DFT results

| Formula | Space group | Theory | Calculated smallest direct gap [eV] | experiment |
|---|---|---|---|---|
| Li5Mn3Al2O10 | P-1 | GGA-PBE | 1.33 | - |
| Zr3N2S2Cl2 | P-3m1 | HSE06 hybrid DFT | 2.59 | - |
| RhSeCl | P63mc | HSE06 hybrid DFT | 2.54 | - |
| K2P4S11 | P1 | HSE06 hybrid DFT | 2.74 | - |
| tellurium dibromide | P21/c | HSE06 hybrid DFT | 1.74 | - |
| PbSe | P63/mmc | HSE06 hybrid DFT | 0.39 | PbSe (rocksalt, Fm-3m): smallest direct gap 0.29 eV (300 K, direct) |
| Rb2SbF5 | I4mm | HSE06 hybrid DFT | 6.37 | - |
| MnVBr6 (manganese vanadium bromide) | R-3 | r²SCAN+U | 0.23 | - |